r2SCAN meta-GGA gives MnPt2 [Cmcm] a Fermi-level DOS projected onto Mn 3d orbitals (per eV per Mn atom) of 0.22 and a Fermi-level DOS projected onto Pt 5d orbitals (per eV per Pt atom) of 0.65.
r2SCAN meta-GGA predicts that Y2Ni2Sn3 [Cmcm] has a Fermi-level DOS projected onto Y 4d orbitals (per eV per Y atom) of 0.54, a Fermi-level DOS projected onto Ni 3d orbitals (per eV per Ni atom) of 0.60, a Fermi-level DOS projected onto Sn 5s orbitals (per eV per Sn atom) of 0.021 and a Fermi-level DOS projected onto Sn 5p orbitals (per eV per Sn atom) of 0.27.
r2SCAN meta-GGA predicts that Ta4Ni2C [Fd-3m] has a Fermi-level DOS projected onto Ta 5d orbitals (per eV per Ta atom) of 1.01, a Fermi-level DOS projected onto Ni 3d orbitals (per eV per Ni atom) of 0.81 and a Fermi-level DOS projected onto C 2p orbitals (per eV per C atom) of 0.11.
r2SCAN meta-GGA gives Ca3CuZn3 [C2/m] a Fermi-level DOS projected onto Ca 3d orbitals (per eV per Ca atom) of 0.66, a Fermi-level DOS projected onto Cu 3d orbitals (per eV per Cu atom) of 0.070 and a Fermi-level DOS projected onto Zn 3d orbitals (per eV per Zn atom) of 0.006.
r2SCAN meta-GGA predicts that Sr2CaAl [P4/mmm] has a Fermi-level DOS projected onto Sr 4d orbitals (per eV per Sr atom) of 0.61, a Fermi-level DOS projected onto Ca 3d orbitals (per eV per Ca atom) of 0.58 and a Fermi-level DOS projected onto Al 3p orbitals (per eV per Al atom) of 0.66.
r2SCAN meta-GGA predicts that AgIn2Al [R3m] has a Fermi-level DOS projected onto Ag 4d orbitals (per eV per Ag atom) of 0.050, a Fermi-level DOS projected onto In 5s orbitals (per eV per In atom) of 0.11, a Fermi-level DOS projected onto In 5p orbitals (per eV per In atom) of 0.26 and a Fermi-level DOS projected onto Al 3p orbitals (per eV per Al atom) of 0.25.
r2SCAN meta-GGA predicts that Sc6Fe2Al [Immm] has a Fermi-level DOS projected onto Sc 3d orbitals (per eV per Sc atom) of 0.74, a Fermi-level DOS projected onto Fe 3d orbitals (per eV per Fe atom) of 0.53 and a Fermi-level DOS projected onto Al 3p orbitals (per eV per Al atom) of 0.22.
r2SCAN meta-GGA predicts that YRu2Ga2B [P4/mmm] has a Fermi-level DOS projected onto Y 4d orbitals (per eV per Y atom) of 0.32, a Fermi-level DOS projected onto Ru 4d orbitals (per eV per Ru atom) of 0.42, a Fermi-level DOS projected onto Ga 4s orbitals (per eV per Ga atom) of 0.020, a Fermi-level DOS projected onto Ga 4p orbitals (per eV per Ga atom) of 0.18 and a Fermi-level DOS projected onto B 2p orbitals (per eV per B atom) of 0.066.
r2SCAN meta-GGA gives Ta6AlSn [Pm-3] a Fermi-level DOS projected onto Ta 5d orbitals (per eV per Ta atom) of 1.58, a Fermi-level DOS projected onto Al 3p orbitals (per eV per Al atom) of 0.47, a Fermi-level DOS projected onto Sn 5s orbitals (per eV per Sn atom) of 0.040 and a Fermi-level DOS projected onto Sn 5p orbitals (per eV per Sn atom) of 0.30.
r2SCAN meta-GGA gives Hf2Ni9Zn [P4/mmm] a Fermi-level DOS projected onto Hf 5d orbitals (per eV per Hf atom) of 0.19, a Fermi-level DOS projected onto Ni 3d orbitals (per eV per Ni atom) of 0.42 and a Fermi-level DOS projected onto Zn 3d orbitals (per eV per Zn atom) of 0.016.
r2SCAN meta-GGA predicts that Cu2InS3 [Cc] has a Fermi-level DOS projected onto Cu 3d orbitals (per eV per Cu atom) of 0.65, a Fermi-level DOS projected onto In 5s orbitals (per eV per In atom) of 0.012, a Fermi-level DOS projected onto In 5p orbitals (per eV per In atom) of 0.042 and a Fermi-level DOS projected onto S 3p orbitals (per eV per S atom) of 0.49.
r2SCAN meta-GGA gives ZnGa5Al4 [I4] a Fermi-level DOS projected onto Zn 3d orbitals (per eV per Zn atom) of 0.016, a Fermi-level DOS projected onto Ga 4s orbitals (per eV per Ga atom) of 0.071, a Fermi-level DOS projected onto Ga 4p orbitals (per eV per Ga atom) of 0.33 and a Fermi-level DOS projected onto Al 3p orbitals (per eV per Al atom) of 0.30.
r2SCAN meta-GGA gives YNi5P3 [Cmcm] a Fermi-level DOS projected onto Y 4d orbitals (per eV per Y atom) of 0.60, a Fermi-level DOS projected onto Ni 3d orbitals (per eV per Ni atom) of 0.59 and a Fermi-level DOS projected onto P 3p orbitals (per eV per P atom) of 0.32.
r2SCAN+rVV10 predicts that Mo2TeSeS2 [P3m1] has a Fermi-level DOS projected onto Mo 4d orbitals (per eV per Mo atom) of 0.091, a Fermi-level DOS projected onto Te 5s orbitals (per eV per Te atom) of 0.00, a Fermi-level DOS projected onto Te 5p orbitals (per eV per Te atom) of 0.19, a Fermi-level DOS projected onto Se 4p orbitals (per eV per Se atom) of 0.00 and a Fermi-level DOS projected onto S 3p orbitals (per eV per S atom) of 0.010.
r2SCAN meta-GGA gives YScSb [P4/nmm] a Fermi-level DOS projected onto Y 4d orbitals (per eV per Y atom) of 0.84, a Fermi-level DOS projected onto Sc 3d orbitals (per eV per Sc atom) of 0.82, a Fermi-level DOS projected onto Sb 5s orbitals (per eV per Sb atom) of 0.006 and a Fermi-level DOS projected onto Sb 5p orbitals (per eV per Sb atom) of 0.082.
r2SCAN meta-GGA predicts that Zr2NiAl [P-1] has a Fermi-level DOS projected onto Zr 4d orbitals (per eV per Zr atom) of 0.94, a Fermi-level DOS projected onto Ni 3d orbitals (per eV per Ni atom) of 0.35 and a Fermi-level DOS projected onto Al 3p orbitals (per eV per Al atom) of 0.36.
r2SCAN meta-GGA predicts that Mg4NiAg2 [R-3m] has a Fermi-level DOS projected onto Ni 3d orbitals (per eV per Ni atom) of 0.42 and a Fermi-level DOS projected onto Ag 4d orbitals (per eV per Ag atom) of 0.022.
r2SCAN meta-GGA predicts that ZrNiPd [C2/m] has a Fermi-level DOS projected onto Zr 4d orbitals (per eV per Zr atom) of 0.79, a Fermi-level DOS projected onto Ni 3d orbitals (per eV per Ni atom) of 0.47 and a Fermi-level DOS projected onto Pd 4d orbitals (per eV per Pd atom) of 0.15.
r2SCAN meta-GGA gives Ni2CuZn9 [P-1] a Fermi-level DOS projected onto Ni 3d orbitals (per eV per Ni atom) of 0.42, a Fermi-level DOS projected onto Cu 3d orbitals (per eV per Cu atom) of 0.050 and a Fermi-level DOS projected onto Zn 3d orbitals (per eV per Zn atom) of 0.006.
r2SCAN meta-GGA gives VCrIr6 [P-6m2] a Fermi-level DOS projected onto V 3d orbitals (per eV per V atom) of 0.46, a Fermi-level DOS projected onto Cr 3d orbitals (per eV per Cr atom) of 0.90 and a Fermi-level DOS projected onto Ir 5d orbitals (per eV per Ir atom) of 0.48.
r2SCAN+rVV10 predicts that RhAuBi3 [P2_1/c] has a Fermi-level DOS projected onto Rh 4d orbitals (per eV per Rh atom) of 0.55, a Fermi-level DOS projected onto Au 5d orbitals (per eV per Au atom) of 0.12, a Fermi-level DOS projected onto Bi 6s orbitals (per eV per Bi atom) of 0.046 and a Fermi-level DOS projected onto Bi 6p orbitals (per eV per Bi atom) of 0.50.
r2SCAN+rVV10 predicts that Cs6VAs4 [P63mc] has a Fermi-level DOS projected onto V 3d orbitals (per eV per V atom) of 0.047, a Fermi-level DOS projected onto As 4s orbitals (per eV per As atom) of 0.001 and a Fermi-level DOS projected onto As 4p orbitals (per eV per As atom) of 1.57.
r2SCAN meta-GGA gives AgZnIn2 [R-3m] a Fermi-level DOS projected onto Ag 4d orbitals (per eV per Ag atom) of 0.047, a Fermi-level DOS projected onto Zn 3d orbitals (per eV per Zn atom) of 0.006, a Fermi-level DOS projected onto In 5s orbitals (per eV per In atom) of 0.097 and a Fermi-level DOS projected onto In 5p orbitals (per eV per In atom) of 0.35.
r2SCAN meta-GGA gives Y4Ir3Au [P4/mmm] a Fermi-level DOS projected onto Y 4d orbitals (per eV per Y atom) of 0.37, a Fermi-level DOS projected onto Ir 5d orbitals (per eV per Ir atom) of 0.48 and a Fermi-level DOS projected onto Au 5d orbitals (per eV per Au atom) of 0.095.